Computed values

Task: estimate the PET-MAD-S 1.6 (machine-learned potential) result for rhombohedral Al4BSb5 in No. 160.
Answer: formation energy per atom -0.03 eV/atom

Task: estimate the GGA-PBEsol result for Ni2Au in I4/mmm.
Answer: formation energy per atom 0.11 eV/atom

Task: estimate the GGA-PBEsol result for hexagonal AgSrSb in No. 194.
Answer: formation energy per atom -0.76 eV/atom

Task: estimate the r²SCAN result for orthorhombic AlGaO3 in No. 31.
Answer: formation energy per atom -2.56 eV/atom

Q: What does PET-MAD-S 1.6 (machine-learned potential) give for tetragonal AlInSc3N5 in No. 107?
A: The formation energy per atom is -1.53 eV/atom.

Q: What does DFT-LDA give for orthorhombic W3TaCN3 in No. 25?
A: The formation energy per atom is -0.76 eV/atom.

Task: estimate the vdW-DF3-opt1 result for cubic PtIrNb6 in No. 200 (remark: doubtful: it includes the strain energy of another functional's geometry).
Answer: formation energy per atom -0.42 eV/atom

Task: estimate the PBEsol+D3(BJ) result for monoclinic Zn3Hg2MgS6 in No. 8 (remark: doubtful: it includes the strain energy of another functional's geometry).
Answer: formation energy per atom -0.73 eV/atom

Q: What does r²SCAN give for hexagonal In2Ni3Ge in No. 191?
A: The formation energy per atom is -0.17 eV/atom.

Task: estimate the rev-vdW-DF2 result for trigonal Zr2HfS2Se4 in No. 156.
Answer: formation energy per atom -1.54 eV/atom

Q: What does r2SCAN+rVV10 give for orthorhombic V4N in No. 65?
A: The formation energy per atom is -0.67 eV/atom.

Task: estimate the HSE result for rhombohedral ordered Sn0.5Ge0.2Si0.3 in No. 160 (remark: doubtful: it includes the strain energy of another functional's geometry).
Answer: formation energy per atom 0.19 eV/atom